Computed values

## FeAl intermetallic [Imma]
TPSS results
net magnetization: 0.96 Bohr magnetons per atom

## BeMg3STe3 [R3m]
mBJ results
hole effective mass (harmonic mean over directions): 0.694 m_0

## YLi<sub>2</sub>O<sub>6</sub>I [R-3], P = 8 GPa
PBEsol results
total (electronic + ionic) dielectric constant: 12.8

## KBiSe<sub>2</sub> (potassium bismuth selenide) [R3m], P = 3 GPa
r2SCAN results
remark: without LO-TO splitting
highest phonon wavenumber at q = 0 (without LO–TO splitting): 172 1/cm

## Bi<sub>2</sub>Te<sub>5</sub> (bismuth telluride) [C2/m]
rVV10 results
frequency of the highest optical mode at Γ in the computed cell: 136.9 1/cm

## Cu3Au-type Pt<sub>3</sub>V, +2% uniaxial deformation along [111], cell otherwise fixed
r²SCAN+SOC results
D(E) averaged from about 0.2 eV below to about 0.2 eV above E<sub>F</sub>: 0.937 states/eV per atom
maximum site-projected spin moment: 1.702 μB
max. abs. orbital moment on a single atom: 0.049 μB
measured: unstrained Pt3V (phase not stated): ordered moment 1 μB (for V, 1.7 K, atomically ordered)

## GaIn<sub>3</sub>NAs<sub>3</sub> [Amm2]
PBEsol results
volume: 23.3 Å3/atom

## LuGaNb<sub>2</sub>O<sub>8</sub> (lutetium gallium niobium oxide) [Cm]
HSE06 results
calculated bandgap: 4.86 eV